At the rev-vdW-DF2 level, Pt(CH2CHCH2)2* dissociation into Pt(CH2CHCH2)* and CH2CHCH2* on Pt(111) shows a transition-state Pt–C bond length for the bond being broken of 2.55 Å, a magnitude of the TS imaginary frequency with the slab atoms held fixed of 177 1/cm, a q_ads(TS), net Bader charge of 0.18 e and a ΔZPE‡ (forward) of -0.04 eV.